Formula	Symmetry	Case	Method	Remark	Result
an α-In2Se3-type monolayer of In2Te3	-	uniform polarization reversal at fixed lattice, starting with the fourfold metal below and sixfold above, s is the path length over all atoms	r2SCAN+rVV10	not checked against measurements	electrostatic potential step at s = 2.13 Å (vacuum above minus below) -0.47 V; electrostatic potential step at s = 2.43 Å (vacuum above minus below) -0.29 V; electrostatic potential step at s = 2.71 Å (vacuum above minus below) 0.00 V
InN (indium nitride)	-	Fe interstitial (Fe_i), charge +2, 4 unpaired electrons, no free-carrier scattering, averaged over directions	r2SCAN + T-matrix and Boltzmann transport	this method missed its lab check on dopants that give free carriers; the defect's scattering is probably a little low; leaves out scattering by the defect's spin or reorientation	threshold defect concentration (lowering the lattice thermal conductivity at 300 K by 10%) 4.3e+18 cm⁻³; threshold defect concentration (lowering the lattice thermal conductivity at 300 K by 50%) 7e+19 cm⁻³
amorphous-phase Ga2O3	-	Ga atom (bonded to 6 O; 2.71 Å from the defect) at interstitial H (charge +1; as a hydroxyl; nearest metals Ga at 2.3 Å, Ga at 2.4 Å, Ga at 2.7 Å, Ga at 2.7 Å and Ga at 3.0 Å)	r²SCAN	such values missed their lab check; a learned potential made the glass; the sign means little, as η is near 1	quadrupole coupling C_Q of ⁷¹Ga 12.7 MHz; field-gradient asymmetry η 0.92
OH-terminated α-cristobalite SiO2(101) with 4.9 single Si-OH groups per nm²	-	band of the Si-O stretch of O bonded to Hf and Si (mixed with the Hf-O stretch of O bonded to Hf and Si; one mode per cell) at the reacting site before the step O-HfCl3* + H2 → O-HfHCl2* + HCl (earlier: HfCl4 binds at O-H and loses Cl as HCl), 1.6 nm² cell	PBEsol	-	mean length of the stretching bonds 1.629 Å
reaction Rh(acac)(cod)* → Rh(cyclo[CCH2CH2CHCHCH2CH2CH])(acac)* + H* on Rh(211) precovered with 1.1 acac per nm²	-	1.78 nm² cell, acac: acetylacetonate, cod: 1,5-cyclooctadiene	r2SCAN+rVV10//rev-vdW-DF2	the same calculation in rev-vdW-DF2 missed its lab check on clean surfaces' barriers; the clean surface was searched harder than the layer; the slab's lower magnetic state isn't used	energy of the transition state less that on the clean surface, both relative to the gas 0.06 eV
gaseous GaCl(NH2)	-	name: amidochlorogallium	binary-encounter-Bethe (BEB) theory on G0W0 levels//ωB97X-D3(BJ)	not checked against measurements	total electron-impact ionization cross section at 70 eV 9.35 Å²; total electron-impact ionization cross section at 100 eV 9.08 Å²; total electron-impact ionization cross section at 200 eV 7.36 Å²; total electron-impact ionization cross section at 500 eV 4.55 Å²; total electron-impact ionization cross section at 1000 eV 2.86 Å²
MgO(100) at zero adsorbate coverage	-	reaction MgCl2(PEt3)* + 2 H* (on O) → Mg vacancy holding 2 H + MgCl2(PEt3)(g) at a top Mg atom (originally bonded to 5 O), 1.41 nm² cell	rev-vdW-DF2//r2SCAN+rVV10	not checked against measurements; a state may be metastable	desorption energy of the etch product 2.68 eV
cyclo[CH(CH2CH3)CH2CH2CH2CH2] adsorbed on Al-terminated Ni2Al3(10-11)	-	-	r2SCAN+rVV10//rev-vdW-DF2	the same calculation in rev-vdW-DF2 missed its lab check on binding energies	harmonic free energy of adsorption at 10 Pa (200 °C) 0.65 eV; harmonic free energy of adsorption at 10 Pa (300 °C) 0.90 eV; harmonic free energy of adsorption at 10 Pa (400 °C) 1.14 eV
4H-silicon carbide	-	Mg–Ti defect pair (Mg_Si–Ti_Si), on the quasi-cubic site of Si and the quasi-cubic site of Si, net spin 1 μB at charge -1 and 0 μB at charge -2	DD-r2SCAN	such values missed their lab check	emission width at 0 K (electron capture at charge -1) 0.44 eV; emission width at 0 K (hole capture at charge -2) 0.36 eV
third transition state in the aqueous cleavage of the Ge-Ge bond of Ge(GeH3)2(OH)-GeH3 (a cluster model of germanium) by NH2O⁻	-	3 further explicit waters, etchant at 1 mol/L, associative path; at this point: H transfer	B3LYP-D4/C-PCM	-	Ge-Ge distance (bond to the leaving group) 4.183 Å; magnitude of the imaginary frequency 1368 cm-1
ordered AlSb0.125As0.875	F-43m	Pd interstitial (Pd_i), an ordered alloy	r²SCAN	-	distance from the Pd atom to its nearest neighbour, As (charge +1) 2.51 Å; distance from the Pd atom to its nearest neighbour, As (charge 0) 2.56 Å
W adatom on a free-standing 1T-TiS2 monolayer containing a single top-layer S vacancy	-	-	rev-vdW-DF2 on r2SCAN+rVV10 geometries	the same calculation in r2SCAN+rVV10 missed its lab check; a lower path may be missing	energy relative to an adatom on the pristine sheet (at the transition state for passing through) 1.32 eV
Co diffusion along the coincidence interface of Ru(0001) with Ti-terminated TiN(111)	-	matched at 16:13 surface cells, rotated by 13.9°, TiN strained by 0.3% and 0.3%	RPBE	the same calculation in r2SCAN missed its lab check; an idealized interface	migration barrier of the pair of substitutional Co and a vacancy on Ru sites (along [2-1-10]) 2.26 eV; migration barrier of the pair of substitutional Co and a vacancy on Ru sites (along [01-10]) 2.26 eV; migration barrier of the Co interstitial or interstitialcy (along [2-1-10]) 1.88 eV; migration barrier of the Co interstitial or interstitialcy (along [01-10]) 1.88 eV
HfSiO4	I41/amd	Al on Si's site next to N on O's site, charge +1, spin 1/2, about C1 symmetry, nucleus: Hf with 7 O at 2.01 to 2.43 Å and 1 N at 2.15 Å, 2.15 Å from the atom with the most spin	PBEsol on HSE06 geometries	this charge is never the stable one	net spin on the atom (in its Voronoi cell) -0.006 electrons
hydroxylated monoclinic HfO2(-111), with 2.3 terminal OH and 2.3 bridging OH per nm²	-	band of the bend of OH bonded to two Hf (the lower in wavenumber of 2 such; 2 modes per cell) at the reacting site before the step O-H* + SiCl4 → O-SiCl3* + HCl, 1.3 nm² cell	rev-vdW-DF2	not checked against measurements	infrared intensity (per cell, field normal to the surface) 49 km/mol
indium zinc oxide (amorphous, 1 In per 5 Zn)	-	O atom (bonded to 2 In and 2 Zn; 3.78 Å from the defect) at two interstitial H from a split H2 (charge 0; as one H on metal and a hydroxyl; the metals nearest to either H are Zn at 1.6 Å, Zn at 2.4 Å, Zn at 2.5 Å, In at 2.6 Å and In at 2.7 Å)	HSE06 on r2SCAN geometries	such values missed their lab check; a learned potential made the glass; includes a lasting rearrangement of the glass	quadrupole coupling C_Q of ¹⁷O 1.87 MHz